{"compound": "2H-aluminium nitride", "system": "Ta replacing Al (Ta_Al), net spin moment: 0 μB for charge +2, 1 μB for charge +1", "method": "DD-r²SCAN", "configuration coordinate displacement ΔQ for the +2/+1 transition [amu^½ Å]": 1.94, "largest shift in atomic position between the relaxed +2 and +1 charge states [Å]": 0.12}
{"compound": "hydroxylated monoclinic ZrO2(-111) surface (4.5 bridging OH/nm²)", "system": "surface Zr atom (bonded to 6 O, and to O and C of the adsorbate; 1.3 Å below the adsorbate-free surface's top heavy atom) beside intact adsorbed CO2, areal coverage of 0.75 per square nanometer", "method": "r²SCAN ΔSCF on r²SCAN+rVV10 geometries", "remark": "its lab check passed, but had no case like this; a bond of the surface opens; less sure for a transition metal in a compound", "Zr 3d5/2 binding energy shift relative to the substrate peak [eV]": 0.40, "initial-state contribution to the Zr 3d5/2 core-level shift relative to the substrate peak [eV]": 0.27, "final-state (screening) contribution to the Zr 3d5/2 binding energy shift from the substrate line [eV]": 0.13}
{"compound": "F-substituted hexagonal La2O3(0001), initially bare, with 0.8 O per nm² each swapped for 2 F", "system": "1.20 nm² surface cell", "method": "r²SCAN+rVV10", "no. of broken back bonds (whole cell)": 0}
{"compound": "Zr_Co at the Si-terminated CoSi2(111)/Ta-terminated WC-type TaN(0001) coincidence interface", "system": "A = 0.86 nm² per solute, coincidence lattice of 7:12 surface meshes, azimuthal rotation 10.9°, TaN strained by -2.2% and -2.2%", "method": "RPBE", "remark": "the same calculation in r2SCAN missed its lab check; an idealized interface, with no sites tried inside the TaN; the conductor would break within itself first", "ΔW_sep per solute atom (Rice-Wang), solute on the TaN fracture surface, negative for embrittlement [eV]": 1.22}
{"compound": "O/Rh(111) with 4.0 O atoms nm⁻² adsorbed on the originally clean surface", "system": "0.75 nm² surface cell", "method": "r²SCAN+rVV10", "remark": "r2SCAN+rVV10's magnetism here may be an artefact", "mean atoms-in-molecules (AIM) charge on added O attached to 3 Rh in an fcc hollow [e]": -0.79, "mean O–Rh bond distance for O adsorbed in an fcc hollow and coordinated to 3 Rh [Å]": 1.980}
{"compound": "interstitial H near the interface of amorphous Al2O3 on amorphous Si3N4", "system": "4.6 Å into the amorphous Al2O3 from interface 1, bonded to 1 O at charge +1, bonded to 1 Al at charge -1", "method": "HSE", "remark": "one site in one model; one charge is only metastable; the H stays a proton, with its electrons on the stack's own atoms; this method missed its lab check; includes rebonding", "ε_vert(0→-1) − E_VBM(a-Si3N4) [eV]": 3.66, "relaxation energy after the vertical transition from charge 0 to -1 [eV]": 3.88, "configuration coordinate displacement ΔQ for the 0/-1 transition [amu^½ Å]": 4.5}
{"compound": "monoclinic hafnium(IV) oxide", "space_group": "P21/c", "system": "Li–La defect pair (Li_i–La_Hf), global-minimum configuration found for each charge state", "method": "DD-r²SCAN", "remark": "not checked against measurements", "V_rel (q = 0) [Å^3]": 18.8, "biaxial strain coefficient of the formation energy, (001) plane, tensile strain positive, charge state q = 0 [meV/%]": -294, "∂E_form/∂ε for [100] uniaxial loading with free lateral relaxation, tensile strain positive, charge 0 [meV/%]": -130}
{"compound": "luzonite Ga0.75Al0.25As", "system": "Fe replacing Ga (Fe_Ga), alloy with an ordered atomic arrangement", "method": "r²SCAN with HSE06 band edges", "remark": "this method missed its lab check", "maximum stable charge state, q_max [e]": 0.00, "minimum stable charge state [e]": -1}
{"compound": "an extra Pt atom in amorphous Ru72B28", "system": "relaxed from the largest voids, mean over sites", "method": "PBEsol on r²SCAN geometries", "remark": "the same calculation in r2SCAN missed its lab check; a learned potential made the glass; other atoms move most in some hops; single hops understate the barrier to diffusion", "lowest barrier for a single hop [eV]": 1.93}
{"compound": "alpha-quartz silicon(IV) oxide", "space_group": "P3221", "system": "As–Al defect pair (As_Si–Al_Si), global-minimum configuration found for each charge state", "method": "HSEsol", "remark": "the pair may not be bound; not checked against measurements", "relaxation volume of the defect with charge -2, electron chemical potential at the VBM [Å^3]": 25.9, "relaxation volume ΔV_rel of the -2 charge state, Fermi energy at the conduction band edge [Å^3]": -7.5, "formation energy shift per percent of tensile biaxial (001) strain, q = -2, at E_F = E_V [meV/%]": -67, "rate of change of the formation energy with uniaxial-stress tensile strain along [100], q = -2, Fermi energy at the valence band edge, lowest value over orientations [meV/%]": -49, "maximum strain derivative of the defect formation energy over orientations, uniaxial tension along [100], charge state -2, Fermi level at the VBM [meV/%]": -12}
{"compound": "CH3OH* → CH3* + OH* on PF3-precovered Mo(110) (3.6 PF3/nm²)", "system": "surface cell area 1.12 nm²", "method": "r²SCAN+rVV10//rev-vdW-DF2", "remark": "the same calculation in rev-vdW-DF2 missed its lab check on clean surfaces' barriers", "activation energy (E_a) relative to the adsorbed reactant state [eV]": 1.15, "reverse E_a relative to isolated adsorbed products [eV]": 3.10, "change in transition-state energy from the clean surface, with both energies relative to the gas [eV]": -0.34}
{"compound": "0.25 ML O(fcc)/Ir(111)-(2×2)", "system": "surface O atom (bonded to Ir, and to Ti of the adsorbate; 0.7 Å above the adsorbate-free surface's top heavy atom) beside intact adsorbed Ti(OMe)4, areal coverage of 0.98 per square nanometer", "method": "PBEsol ΔSCF on r²SCAN+rVV10 geometries", "remark": "its lab check passed, but had no case like this; a bond of the surface opens", "BE(O 1s) relative to the Fermi edge with single-line experimental calibration [eV]": 529.59}
{"compound": "amorphous In-Zn oxide (In:Zn = 1:5)", "system": "Zn atom (with a share of the trapped electrons; neighbours O at 1.91 and 2.03 Å; nearest metal Zn at 2.34 Å; 2.6 Å from the defect) at interstitial H (charge -1; as a hydroxyl; nearest metals Zn at 2.3 Å, Zn at 2.3 Å, Zn at 2.6 Å, In at 2.6 Å and In at 2.6 Å)", "method": "HSE06 on r²SCAN geometries", "remark": "such values missed their lab check; a learned potential made the glass; metals trap two of the electrons, and in HSE06 such forms are almost never as stable as charge +1", "⁶⁷Zn NMR quadrupolar coupling parameter C_Q [MHz]": 45.4, "quadrupolar asymmetry": 0.41}
{"compound": "fluorinated wurtzite ZnO(10-10), with 11.9 F per nm²", "system": "etch step *ZnF + *O + HF(g) + HF(g) → *ZnF-F + *O-H + HF(g), where F is shared with Zn and Zn (HF splitting its H-F bond over ZnF and O, with a second HF as the proton's relay), at a site with one Zn that starts bonded to O at 1.88, O at 1.93, O at 1.99 and F at 2.05 Å, 1.34 nm² cell", "method": "RPBE//r²SCAN+rVV10", "remark": "not checked against measurements; a barrierless path may exist; a higher saddle may lie on the way; the saddle covers only a later part of the step; the saddle covers only part of the step; the saddle may be that of another motion; the surface is metastable, as it has a lower form", "transition-state energy relative to the adsorbed products [eV]": -0.15}
{"compound": "4H-SiC", "space_group": "P63mc", "system": "Si on C's site next to interstitial H, on the quasi-cubic site of C, net spin 0 μB at charge +1 and 1 μB at charge 0, in a metastable form at charge 0", "method": "HISS", "remark": "one charge is never the lowest (negative U); such barriers missed their lab check, and real ones can be far lower", "Marcus-theory energy barrier to electron capture, initial charge +1 [eV]": 0.03, "classical hole trapping barrier from configuration-coordinate potential energy curves, defect charge 0 before capture [eV]": 1.57, "Marcus barrier for valence-band hole capture by the 0 charge state [eV]": 0.95}
{"compound": "H-capped (001) face of silicon with 2×1 periodicity", "system": "band of the Si-H stretch of SiH bonded to three Si (one mode per cell) at the reacting site after the step BH3(g) + H* → BH2* + H2(g) (at a surface Ge atom next to Si), cell area 2.4 nm²", "method": "rev-vdW-DF2", "remark": "not checked against measurements; the product may have lower forms", "surface-normal component of the infrared intensity per cell [km/mol]": 11}
{"compound": "a-InGaZnO4", "system": "hydroxyl's H at interstitial H (charge +1)", "method": "HSE06 on r²SCAN geometries", "remark": "such values missed their lab check, which had only other elements; a learned potential made the glass; some sites aren't minima in HSE06; some sites include a lasting rearrangement of the glass", "absolute ²H quadrupole coupling constant C_Q, averaged over the 12 sites where the attached O is coordinated by 1 In and 2 Zn [MHz]": 0.242}
{"compound": "diffusion of the interstitial O along the coincidence interface of Al-terminated θ-CuAl2(001) with N-terminated WC-type TaN(0001)", "system": "matched at 3:15 surface cells, rotated by 15°, TaN strained by 0.1% and -3.7%", "method": "GGA-PBEsol", "remark": "the same calculation in r2SCAN missed its lab check; an idealized interface", "segregation energy referenced to the identical defect in bulk CuAl2 (negative values favor segregation) [eV]": -0.83}
{"compound": "Ga-Zn-O in the amorphous phase (Ga:Zn at. ratio 1:2)", "system": "O atom (bonded to 3 Ga at 1.84 to 1.96 Å), defect-free quenched configuration #5", "method": "HSE06 on r²SCAN geometries", "remark": "such values missed their lab check; a learned potential made the glass", "¹⁷O quadrupolar coupling constant C_Q [MHz]": 4.42}
{"compound": "In-Zn-O in the amorphous phase (In:Zn at. ratio 1:1)", "system": "O atom (bonded to 1 In and 3 Zn; 3.04 Å from the defect) at an O vacancy (charge +2; the missing O was bonded to 2 In and 2 Zn; nearest metals Zn at 2.1 Å, Zn at 2.2 Å, In at 2.3 Å, In at 2.8 Å and In at 3.3 Å)", "method": "LAK on r²SCAN geometries", "remark": "such values missed their lab check; a learned potential made the glass", "¹⁷O quadrupolar coupling constant C_Q [MHz]": -2.43}
{"compound": "ordered Mg0.75Cd0.25Te", "space_group": "P-43m", "system": "C replacing Mg (C_Mg), alloy with an ordered atomic arrangement", "method": "G₀W₀@r²SCAN + r²SCAN+rVV10 relaxation energies", "remark": "spin-orbit coupling matters here, and is left out; a charge may not be stable; an unsure finite-size correction; the host's gap may be too narrow; not converged with the cell's size; not checked against measurements", "trap level E_t − E_v (3−/2−) [eV]": 3.30}
{"compound": "polar orthorhombic (Pca21) HfO2 with In on 6.25% of the cation sites and compensating vacancies on 1.56% of the O sites", "system": "(111) film at -2% biaxial strain, one quasi-random Hf30In2O63 cell, lowest unconstrained path found for polarization reversal in 32 formula units", "method": "LDA", "remark": "not checked against measurements", "ferroelectric switching energy barrier [meV per formula unit]": 29.1}
{"compound": "the reaction Al(C2H5)* + H* → Al* + C2H6* on Al-terminated D023-ZrAl3(110)", "method": "harmonic transition-state theory on rev-vdW-DF2", "remark": "this method missed its lab check on barriers", "log10 of the forward rate constant in s⁻¹ at 200 °C, per site at unit coverages": -5.6, "log10 of the forward rate constant in s⁻¹ at 300 °C, per site at unit coverages": -2.3, "log10 of the forward rate constant in s⁻¹ at 400 °C, per site at unit coverages": 0.0, "common logarithm of the rate constant of the back reaction in s⁻¹ per site, at 300 °C and unit coverages": -3.5}
{"compound": "substitutional tin (Sn_Ga) with additional fluorine near the a-HfO2/a-InGaZnO4 heterointerface", "system": "z = 1.1 Å into amorphous InGaZnO4, with z = 0 at interface 1", "method": "r²SCAN", "remark": "one site in one model; the glass itself may hold the carrier; the passivant doesn't stay bonded at the defect; includes a wider rearrangement of the stack; involves a charge at which the stack's own anions bond to each other; the same calculation in HSE06 missed its lab check", "(+2/0) charge transition level above the VBM of amorphous InGaZnO4 [eV]": 0.74}
{"compound": "amorphous Ga2O3", "system": "Ga atom (bonded to 4 O; 3.77 Å from the defect) at an O vacancy with one H 2.5 Å away (charge -1; as H on metal; the missing O was bonded to 3 Ga; the metals nearest to the vacant site are Ga at 1.1 Å, Ga at 1.6 Å, Ga at 2.5 Å, Ga at 3.1 Å and Ga at 3.4 Å)", "method": "r²SCAN", "remark": "such values missed their lab check; a learned potential made the glass; metals trap two of the electrons", "C_Q(⁷¹Ga) [MHz]": -16.9, "quadrupolar asymmetry": 0.72}
{"compound": "initially bare GaN(10-10), after replacing 4.1 N per nm² by 3 Br each", "system": "reaction N(surface) + 3/2 Br2(g) → 3 Br(surface) + 1/2 N2(g), 0.99 nm² cell", "method": "HSE06//r²SCAN+rVV10", "remark": "not checked against measurements; a rebuilt layer, which a real surface needn't reach", "average reaction energy from zero to this coverage [eV]": -3.60}
{"compound": "near-interface O vacancy with 2 N substituted for 2 O beside it, for amorphous SiO2 on amorphous InGaZnO4", "system": "z = 0.8 Å into amorphous InGaZnO4, with z = 0 at interface 1", "method": "r²SCAN", "remark": "one site in one model; a lower structure may be missing; involves a charge at which two N have bonded as N2 or its anion; includes a wider rearrangement of the stack; an unsure charge correction; not checked against measurements", "E_pass (N2 and O2 molecular references, < 0 if exothermic) at E_F = E_midgap of amorphous InGaZnO4 [eV]": 6.43}
{"compound": "gaseous Ni(EtCp)H", "system": "name: (ethylcyclopentadienyl)hydridonickel", "method": "G0W0@ωB97X-D3(BJ)//ωB97X-D3(BJ)", "remark": "not checked against measurements", "BE of occupied level 31 (levels counted from the highest, degeneracies grouped) [eV]": 18.3, "BE of occupied level 32 (levels counted from the highest, degeneracies grouped) [eV]": 20.5, "BE of occupied level 33 (levels counted from the highest, degeneracies grouped) [eV]": 22.6, "BE of occupied level 34 (levels counted from the highest, degeneracies grouped) [eV]": 24.8, "BE of occupied level 35 (levels counted from the highest, degeneracies grouped) [eV]": 27.4}
{"compound": "a-In–Ga–Zn–O with cation ratio In:Ga:Zn = 2:1:2", "system": "O atom (bonded to 1 In and 3 Zn at 1.98 to 2.46 Å), defect-free quenched configuration #7", "method": "r²SCAN", "remark": "such values missed their lab check; a learned potential made the glass", "¹⁷O quadrupolar coupling constant C_Q [MHz]": 4.11, "quadrupolar asymmetry": 0.27}
{"compound": "clean (0001) surface of β-Si3N4", "system": "Si atom (bonded to H and 3 C) of intact adsorbed SiHMe3, areal coverage of 0.67 per square nanometer", "method": "r²SCAN+rVV10", "remark": "the surface is metastable, as it has a lower form; at best metastable, as a reacted form is lower", "Si-H bond distance [Å]": 1.59, "Si-C bond length (min) [Å]": 1.84, "longest Si–C bond [Å]": 1.85, "height above the topmost non-hydrogen atom of the adsorbate-free surface [Å]": 2.3}
{"compound": "corundum (aluminum(III) oxide)", "system": "Zr–Ca defect pair (Zr_Al–Ca_Al), charge 0, atom: O with 2 Al at 1.84 to 1.86 Å, 1 Zr at 2.08 Å and 1 Ca at 2.36 Å, 2.1 Å from the defect", "method": "PBEsol ΔSCF on r²SCAN geometries", "remark": "such values missed their lab check", "change in oxygen 1s binding energy from its perfect-crystal value [eV]": -0.45}
{"compound": "(Ca, Zr) co-substituted perovskite SrTiO3 (4 Ca on Sr sites and 4 Zr on Ti sites per 8 formula units)", "system": "single quasirandom supercell with P1 symmetry at zero stress, pseudocubic axes a, b, c from shortest to longest", "method": "LDA", "remark": "not checked against measurements", "unit cell parameter a [Å]": 3.901, "b [Å]": 3.920, "lattice parameter c [Å]": 3.926, "cell volume divided by the number of formula units [Å^3]": 60.03}